Simulation summary

Crystal  Symmetry  Case  Functional  Remark  Result
Cu3Si  I4/mmm  -  r2SCAN meta-GGA  -  a-axis length 3.604 Å; unit-cell parameter c 7.143 Å; crystallographic density D_x 7.830 g cm⁻³; mean nearest-neighbour (NN) spacing 2.537 Å; closest interatomic contact involving copper 2.537 Å
CaNiF6  R-3  -  r2SCAN meta-GGA  -  softest optical mode frequency at q = 0 (negative if unstable) 119.2 cm-1; orientationally averaged electronic relative permittivity ε_r,∞ 2.703; n_∞ (orientational average) 1.644; optical birefringence (extraordinary minus ordinary) 0.025
Na3PTe4  I-43m  -  DFT (PBEsol)  -  softest optical mode frequency at q = 0 (negative if unstable) 19.67 cm-1
MgB2C2  Pnnm  P = 20 GPa  DSH  -  computed minimum direct band gap 2.632 eV
VCu  Pmma  -  HSE06 hybrid DFT  -  computed E_gap 0.00 eV
InMgBi  F-43m  P = 3 GPa  r2SCAN meta-GGA  -  a-axis length 7.028 Å; crystallographic density D_x 6.660 g cm⁻³; mean nearest-neighbour (NN) spacing 3.043 Å; mean distance between the indium site and the 8 closest atoms 3.043 Å
BaSrSc2S6  Cm  -  mTASK  -  computed minimum direct band gap 3.471 eV
HfZr2Ru3  P4/mmm  -  DFT (PBEsol)  -  electronic density of states near the Fermi level (within about 0.2 eV) 0.288 states/eV per atom; G_Hill 90.70 GPa; E_Hill 236.8 GPa; second-order elastic constant C11 368.8 GPa; second-order elastic constant C12 117.1 GPa; second-order elastic constant C13 121.7 GPa
ordered Cs2S0.5Se0.5  R-3m  -  r2SCAN meta-GGA  -  formation energy -1.26 eV per atom
HfVPd2Si4  P4/mmm  -  N12  -  V/N 14.1 A^3/atom
La2CuGa  Pmm2  -  r2SCAN meta-GGA  -  V/N 24.6 A^3/atom
NaMgP  R-3m  -  DFT-LDA  -  computed E_gap 1.50 eV
Y2Si2Se7  C2/m  -  DFT (PBEsol)  doubtful  orientationally averaged electronic relative permittivity ε_r,∞ 8.734; n_∞ (orientational average) 2.955
MgLa2SnO6  R-3  -  SCAN  -  V/N 12.8 A^3/atom
strontium orthosilicate  I4/mmm  -  r2SCAN meta-GGA  -  computed E_gap 4.68 eV
LiBaAlSb2  I-4m2  -  r2SCAN meta-GGA  -  orientationally averaged effective hole mass (harmonic average) 0.369 m0